r2SCAN with spin–orbit coupling run on Co2Mn2V2GeSi (P-4m2, #115) finished: magnetocrystalline anisotropy K = 0.011 MJ/m³, magnetocrystalline energy = 0.0011 meV per magnetic atom
r2SCAN with spin–orbit coupling run on CrCoO3 (R-3, #148) finished: magnetocrystalline anisotropy K = 0.29 MJ/m³, magnetocrystalline energy = 0.082 meV per magnetic atom
r2SCAN with spin–orbit coupling run on VTi2Mg (P4/mmm, #123) finished: magnetocrystalline anisotropy K = -0.049 MJ/m³, magnetocrystalline energy = -0.022 meV per magnetic atom
r2SCAN with spin–orbit coupling run on FeGe2 (Fm-3m) finished: magnetocrystalline anisotropy K = 0.49 MJ/m³, magnetocrystalline energy = 0.15 meV per magnetic atom
r2SCAN with spin–orbit coupling run on Co3La2 (Fdd2, #43) finished: magnetocrystalline anisotropy K = 0.17 MJ/m³, magnetocrystalline energy = 0.037 meV per magnetic atom, magnetocrystalline anisotropy field μ₀H_A = 1.2 T, dimensionless magnetic hardness (κ) = 1.33, upper bound on (BH)_max = 25 kJ/m³
r2SCAN with spin–orbit coupling run on Mn3CuAl4 (P4/mmm) finished: magnetocrystalline anisotropy K = -0.016 MJ/m³, magnetocrystalline energy = -0.0035 meV per magnetic atom
r2SCAN with spin–orbit coupling run on V5TaS2 (Immm, #71) finished: magnetocrystalline anisotropy K = 0.039 MJ/m³, magnetocrystalline energy = 0.0067 meV per magnetic atom
r2SCAN with spin–orbit coupling run on Pt3PdCo4 (C2/m, #12) finished: magnetocrystalline anisotropy K = 2.75 MJ/m³, magnetocrystalline energy = 0.46 meV per magnetic atom, magnetocrystalline anisotropy field μ₀H_A = 6.8 T, dimensionless magnetic hardness (κ) = 1.83, upper bound on (BH)_max = 206 kJ/m³
r2SCAN with spin–orbit coupling run on CrAl (P4/nmm) finished: magnetocrystalline anisotropy K = 0.28 MJ/m³, magnetocrystalline energy = 0.047 meV per magnetic atom
r2SCAN with spin–orbit coupling run on AlCo2Sc2 (Cmmm, #65) finished: magnetocrystalline anisotropy K = 0.038 MJ/m³, magnetocrystalline energy = 0.0099 meV per magnetic atom, magnetocrystalline anisotropy field μ₀H_A = 0.40 T, dimensionless magnetic hardness (κ) = 0.91, upper bound on (BH)_max = 12 kJ/m³
r2SCAN with spin–orbit coupling run on Mn3Co4Al (I4/mmm) finished: magnetocrystalline anisotropy K = -0.23 MJ/m³, magnetocrystalline energy = -0.019 meV per magnetic atom
r2SCAN with spin–orbit coupling run on Fe5Ni5Cu2 (C2/m) finished: magnetocrystalline anisotropy K = 0.097 MJ/m³, magnetocrystalline energy = 0.0082 meV per magnetic atom, magnetocrystalline anisotropy field μ₀H_A = 0.16 T, dimensionless magnetic hardness (κ) = 0.23, upper bound on (BH)_max = 175 kJ/m³